When Sr substituting for Rb in RbKCa2Sb2 (P4mm) (1 in 4) is calculated with DFT-LDA (remark: doubtful), the energy of substitution is 0.28 eV.
We ran HSE06+D3(BJ) on P substituting for Se (site 5 of 5) in Ta2Pt2Se5Te3 (P3m1) (1 in 20) and found that its energy of substitution is 0.43 eV.
When a Ti atom occupying a Sc lattice site (Ti_Sc) in Li2ScMnS4 (P2/m, no. 10) (substituted fraction x = 1/4) is calculated with r2SCAN meta-GGA, the energy of substitution is 1.03 eV.
We ran PET-OMat-S (machine-learned potential) on a Li atom occupying a W lattice site (Li_W) in WAl5 (P6322, no. 182) (substituted fraction x = 1/8) and found that its energy of substitution is 1.51 eV.
We ran r2SCAN meta-GGA on a Pd atom occupying a Pt lattice site (Pd_Pt) in L12 Fe3Pt (substituted fraction x = 1/8) and found that its energy of substitution is 0.67 eV.
We ran r2SCAN meta-GGA on Ta substituting for Nb (site 1 of 5) in Nb14MoRh (P4/mmm) (1 in 28) and found that its energy of substitution is -0.04 eV.
We ran TM on Ga substituting for Zn (site 2 of 4) in BeZn7Te8 (Amm2) (1 in 14) (remark: doubtful: it includes the strain energy of another functional's geometry) and found that its energy of substitution is 1.02 eV.
When a Pb atom occupying a Ta lattice site (Pb_Ta) in Ba2LaTaO6 (R-3, no. 148) (substituted fraction x = 1/4) is calculated with DFT (PBEsol), the energy of substitution is 9.22 eV.
We ran PBEsol+D3 on a Sb atom occupying a Si lattice site (Sb_Si) (6-fold site) in Sn2GeSi3N8 (C2/m, no. 12) (substituted fraction x = 1/6) (remark: doubtful: it includes the strain energy of another functional's geometry) and found that its energy of substitution is 4.44 eV.
When P substituting for N (site 2 of 5) in AlN (R3m) (1 in 35) is calculated with r2SCAN meta-GGA, the energy of substitution is 4.34 eV.
When a N atom occupying an O lattice site (N_O) in YCu6O8 (Fm-3m, no. 225) (substituted fraction x = 1/32) is calculated with OFR2 (remark: doubtful: it includes the strain energy of another functional's geometry), the energy of substitution is 3.17 eV.
We ran r2SCAN meta-GGA on a Pb atom occupying an In lattice site (Pb_In) in Cd2In3AlO8 (R-3m, no. 166) (substituted fraction x = 1/6) and found that its energy of substitution is 2.84 eV.